Computed values

With harmonic transition-state theory on RPBE//rev-vdW-DF2, we obtain for the dissociation of adsorbed Si₂H₆ into adsorbed SiH₃SiH₂ and H on the F-covered, Si-terminated TaSi₂(101̄2) surface (15.7 F nm⁻²) (periodic surface cell of 1.53 square nanometres) (remark: the surface itself rearranges; the layer rearranges into a lower form than its reference; it may split as it lands; the layer has a lower arrangement that the search missed; counts from the reactant's rearranged layer; the search may have missed a lower arrangement of the layer; may include a further rebuilding of the surface; the reactant is unbound in this method, so this means little) a decadic logarithm of the forward rate coefficient in s⁻¹ at 200 °C of 2.9, a decadic logarithm of the forward rate coefficient in s⁻¹ at 300 °C of 4.7 and a decadic logarithm of the forward rate coefficient in s⁻¹ at 400 °C of 5.9.